{"compound": "Nb8Ru", "space_group": "I4/mmm, #139", "method": "GAM", "remark": "doubtful: it includes the strain energy of another functional's geometry", "ΔEf [eV/atom]": -0.10}
{"compound": "YCuBi2", "space_group": "P4/nmm, #129", "method": "DFT (PBEsol)", "ΔEf [eV/atom]": -0.46}
{"compound": "GdScSb", "space_group": "P4/nmm", "method": "MACE-MPA-0 (machine-learned potential)", "ΔEf [eV/atom]": -0.88}
{"compound": "La3Au3AsP2H3", "space_group": "R3, #146", "method": "PET-OMat-S+D3(BJ) (machine-learned potential)", "ΔEf [eV/atom]": -0.85}